First-principles data

| formula | system | method | remark | result |
|---|---|---|---|---|
| aqueous cleavage of the Si-Si bond of SiF3-SiH2PH2 (a cluster model of phosphorus-doped silicon) by water | 3 additional explicit water molecules, pure water, associative mechanism | ωB97M-V/SMD//B3LYP-D4 | this method missed its lab check | complexation free energy at 25 °C (reactant complex minus separated reactants) 19.3 kJ/mol; Gibbs energy of activation for TS1 measured from the separated reactants (Si-O formation and H transfer, 25 °C) 46.7 kJ/mol; Gibbs energy of the addition intermediate at 25 °C measured from the isolated reactants 14.1 kJ/mol; free energy of the second transition state (Si–Si bond breaking with hydrogen transfer) with respect to the isolated reactants at 25 °C 90.4 kJ/mol; free energy of the product complex with respect to the isolated reactants at 25 °C -91.2 kJ/mol |
| OH- and H-passivated Si(100)-2×1 with one of each per dimer, lined up on opposite sides of the dimer row | reaction O-H* + Si2Cl6 → O-Si(SiCl3)Cl2* + HCl (first ligand exchange; SiCl3 = trichlorosilyl), simulation cell of area 1.18 nm² | r2SCAN+rVV10 | - | zero-point energy correction to the activation barrier from the adsorbed state -0.02 eV; zero-point energy of the transition state relative to that of the isolated reactants 0.02 eV; vibrational zero-point contribution to the adsorption energy ΔE_ads in the pre-reaction complex 0.03 eV; ZPE correction to the reaction energy from separated reactants to separated products -0.10 eV |
| (0001)-oriented wurtzite Ga0.67Sc0.33N between short-circuited nickel-terminated NiAl(001) electrodes | 8 cation planes thick, ordered alloy with zigzag chains of the rarer cation, CsCl-type NiAl strained to fit the film, abrupt single-domain model, at the interface that the polarization points away from | r2SCAN+rVV10 | not checked against measurements | d_int (last cation plane of the film to first plane of the electrode) 2.36 Å; first-layer buckling of the electrode 0.16 Å; Q_Bader/A of the electrode's nearer half 2.93 e/nm²; avg. Bader charge, outermost film N -1.55 e; signed distance from the film's outermost cation plane to its outermost nitrogen atom (outward positive) 0.77 Å |
| m-zirconium dioxide | Nb_Zr-F_O complex, charge +1, spin 1/2, on the O site with 3 Zr at a mean 2.09 Å, about C1 symmetry, nucleus: Zr with 7 O at 2.05 to 2.26 Å, 3.4 Å from the atom with the most spin | PBEsol on HSE06 geometries | - | spin density integrated over the atom's Voronoi cell 0.006 electrons |